{"formula": "Ba₂Ir₇O₁₈", "sg": "P-1, no. 2", "case": "193Ir Mössbauer spectroscopy", "xc": "DFT (r2SCAN)", "average isomer shift relative to Ir metal [mm/s]": -0.48}
{"formula": "Ba₄Ir₃NbO₁₂", "sg": "R-3m, no. 166", "case": "193Ir Mössbauer spectroscopy", "xc": "DFT (r2SCAN)", "average isomer shift relative to Ir metal [mm/s]": -1.22}
{"formula": "TaNb₂Ir₃", "sg": "P4/mmm, no. 123", "case": "193Ir Mössbauer spectroscopy", "xc": "DFT (r2SCAN)", "average isomer shift relative to Ir metal [mm/s]": 1.04}
{"formula": "La₂Ir₁₂P₇", "sg": "P-6, no. 174", "case": "193Ir Mössbauer spectroscopy", "xc": "DFT (r2SCAN)", "average isomer shift relative to Ir metal [mm/s]": -0.95}
{"formula": "Fe4CoIr5", "sg": "Pmmm", "case": "193Ir Mössbauer spectrum", "xc": "DFT (r2SCAN)", "average isomer shift relative to Ir metal [mm/s]": 0.43}
{"formula": "Sr₂RhIr₃As₄", "sg": "P-4m2, no. 115", "case": "193Ir Mössbauer spectroscopy", "xc": "DFT (r2SCAN)", "average isomer shift relative to Ir metal [mm/s]": -0.17}
{"formula": "TiNb₄Ir₅", "sg": "P4/mmm, no. 123", "case": "193Ir Mössbauer spectroscopy", "xc": "DFT (r2SCAN)", "average isomer shift relative to Ir metal [mm/s]": 1.15}
{"formula": "La₆Ir₃Cu", "sg": "P2₁/m, no. 11", "case": "193Ir Mössbauer spectroscopy", "xc": "DFT (r2SCAN)", "average isomer shift relative to Ir metal [mm/s]": 3.55}
{"formula": "Ca₂MgIr₄Ga₃", "sg": "P-4m2, no. 115", "case": "193Ir Mössbauer spectroscopy", "xc": "DFT (r2SCAN)", "average isomer shift relative to Ir metal [mm/s]": 0.54}
{"formula": "Ta₂Co₃Ir₃", "sg": "Pmmm, no. 47", "case": "193Ir Mössbauer spectroscopy", "xc": "DFT (r2SCAN)", "average isomer shift relative to Ir metal [mm/s]": 1.08}
{"formula": "Yb₅Ir₃", "sg": "P4/ncc, no. 130", "case": "193Ir Mössbauer spectroscopy", "xc": "DFT (r2SCAN)", "average isomer shift relative to Ir metal [mm/s]": 2.36}
{"formula": "La₂Ir₃PdGe₄", "sg": "P-4m2, no. 115", "case": "193Ir Mössbauer spectroscopy", "xc": "DFT (r2SCAN)", "average isomer shift relative to Ir metal [mm/s]": 0.39}
{"formula": "Hf₆RhIr₅", "sg": "C2/m, no. 12", "case": "193Ir Mössbauer spectroscopy", "xc": "DFT (r2SCAN)", "average isomer shift relative to Ir metal [mm/s]": 1.72}
{"formula": "UNpIr6", "sg": "P4/mmm", "case": "193Ir Mössbauer spectrum", "xc": "DFT (r2SCAN)", "average isomer shift relative to Ir metal [mm/s]": 0.65}
{"formula": "Sr₃Ni₂Ir₇", "sg": "R-3m, no. 166", "case": "193Ir Mössbauer spectroscopy", "xc": "DFT (r2SCAN)", "average isomer shift relative to Ir metal [mm/s]": 1.28}
{"formula": "La₆Ir₃Pd", "sg": "P2₁/m, no. 11", "case": "193Ir Mössbauer spectroscopy", "xc": "DFT (r2SCAN)", "average isomer shift relative to Ir metal [mm/s]": 3.53}
{"formula": "high-temperature LaIr₂Si₂", "case": "193Ir Mössbauer spectroscopy", "xc": "DFT (r2SCAN)", "average isomer shift relative to Ir metal [mm/s]": 0.60}
{"formula": "Y2RhIr3Si4", "sg": "P-4m2", "case": "193Ir Mössbauer spectrum", "xc": "DFT (r2SCAN)", "average isomer shift relative to Ir metal [mm/s]": 1.01}
{"formula": "TiTa₂Ir₃", "sg": "Cmmm, no. 65", "case": "193Ir Mössbauer spectroscopy", "xc": "DFT (r2SCAN)", "average isomer shift relative to Ir metal [mm/s]": 1.04}
{"formula": "Ta₂MnCoIr₂Zn₂", "sg": "P-4m2, no. 115", "case": "193Ir Mössbauer spectroscopy", "xc": "DFT (r2SCAN)", "average isomer shift relative to Ir metal [mm/s]": 1.08}
{"formula": "Sc₂Ir₅ZnSi₂", "sg": "P4/mbm, no. 127", "case": "193Ir Mössbauer spectroscopy", "xc": "DFT (r2SCAN)", "average isomer shift relative to Ir metal [mm/s]": -0.11}
{"formula": "Tb₄Ir₇Ge₆", "sg": "Im-3m, no. 229", "case": "193Ir Mössbauer spectroscopy", "xc": "DFT (r2SCAN)", "average isomer shift relative to Ir metal [mm/s]": -0.18}
{"formula": "Sr₃MgIr₈", "sg": "R3m, no. 160", "case": "193Ir Mössbauer spectroscopy", "xc": "DFT (r2SCAN)", "average isomer shift relative to Ir metal [mm/s]": 1.18}
{"formula": "NbIr₈", "sg": "I4/mmm, no. 139", "case": "193Ir Mössbauer spectroscopy", "xc": "DFT (r2SCAN)", "average isomer shift relative to Ir metal [mm/s]": 0.23}